Calculated properties

r²SCAN gives NiRh<sub>4</sub>Al<sub>3</sub> (P4/mmm) a V/N of 13.0 Å³/atom.
r²SCAN+rVV10 predicts that C<sub>9</sub>H<sub>5</sub>N<sub>3</sub> (P2<sub>1</sub>/c) has a hole eff. mass (6° from a) of 2.2 m_0, a hole mass 6° off the ab-plane normal of 12 m_0 and an effective hole mass parallel to b of 12 m_0.
r²SCAN predicts that Fe<sub>3</sub>Ni (R-3m) (remark: metallic, and in good metals electrons carry most of the heat) has a bulk modulus divided by modulus of rigidity of 2.17, a longitudinal sound velocity v<sub>L</sub> of 6.11 km/s, a S-wave velocity V<sub>S</sub> of 3.27 km/s, a Debye sound velocity v<sub>D</sub> of 3.65 km/s, a Debye temperature (Θ<sub>D</sub>) of 481 K and a minimum lattice contribution to the thermal conductivity of 1.4 W/mK.
r²SCAN predicts that Ca<sub>2</sub>ZnSi<sub>3</sub> (Fmmm) has a reflectance dip wavelength of 620 nm and a reflectance at the dip of 28 %.
r²SCAN+SOC gives C<sub>13</sub>H<sub>7</sub>F<sub>4</sub>N (Pc) a VB spin splitting of 0.00 meV and a conduction-band spin splitting of 0.00 meV.
r²SCAN predicts that the 151Eu nuclear gamma resonance (NGR) spectrum of Eu<sub>2</sub>Au<sub>2</sub>Sn<sub>5</sub> (P2<sub>1</sub>/m) has a mean IS (vs. EuF<sub>3</sub>) of -10.6 mm/s.
r²SCAN gives FePt<sub>3</sub>Al (C2/c) an average net Bader charge per Fe atom of 0.90 e, an average net Bader charge per Pt atom of -1.02 e and an average net Bader charge per Al atom of 2.16 e.
HSE06 predicts that ordered Ga<sub>0.25</sub>Al<sub>0.75</sub>Sb (P-43m) has a calculated minimum direct band gap of 1.35 eV, a calculated E<sub>g</sub> (with SOC) of 0.90 eV and a calculated minimum vertical band gap in the presence of SOC of 1.12 eV.
r²SCAN+rVV10 gives KSr<sub>2</sub>SbCl<sub>8</sub> (P2/m) a V/N of 31.2 Å³/atom.
r²SCAN gives RbPb (I4<sub>1</sub>/acd) an E above hull of 0.0 meV/atom, a cohesive energy (E<sub>coh</sub>) of 2.15 eV/atom, a mass density of 5.49 g/cm^3 and a heat of formation with spin-orbit effects included of -0.389 eV/atom.
r²SCAN+U gives LaCrTiO<sub>6</sub> (P-31c) a Cr quadrupolar coupling constant C<sub>Q</sub> (absolute value) of 41.8 MHz, a max. NQR freq. (Cr) of 20.9 MHz, a titanium electric field gradient (V<sub>zz</sub>) of 0.61 ×10²¹ V/m², an EFG asymmetry parameter η at the Ti site of 0.00, a Ti quadrupolar coupling constant C<sub>Q</sub> (absolute value) of 3.63 MHz and a max. NQR freq. (Ti) of 0.778 MHz.
r²SCAN shifted to the HSE06 gap gives CaIn2HfO6 (R3) a direct-transition absorption onset at α = 1 × 10⁴ cm⁻¹ of 4.31 eV, a calculated offset of the absorption onset above the band gap of 0.13 eV, a direct-transition absorption onset at α = 10 × 10⁴ cm⁻¹ of 5.02 eV, a 589 nm absorption coefficient due to k-conserving transitions of 0.00 per μm and a theoretical maximum power conversion efficiency of a 0.5 μm thick solar cell from direct absorption of 0.0 %.